Co4GeSi3 [R3], neutral Co-on-Ge antisite, 32-atom cell, from the pure elements | PET-OMat-S (machine-learned potential) | defect formation energy 0.89 eV
wurtzite CdS [P6_3mc, hexagonal], neutral fluorine interstitial, in the cadmium-rich limit, using a cell of 36 atoms | SevenNet-0 (machine-learned potential) | defect formation energy -1.73 eV